Compound; Symmetry; Case; Method; Remark; E_em for hole capture at q = -2 (vertical, if radiative) [eV]; Vertical photoionisation energy for hole release from charge state -1 [eV]
monoclinic HfO2; P21/c; Ru on Hf's site, net spin 1 μB at charge -1 and 0 μB at charge -2; HSE; "the host also self-traps holes; such energies were too low in their lab check"; 3.17; 5.03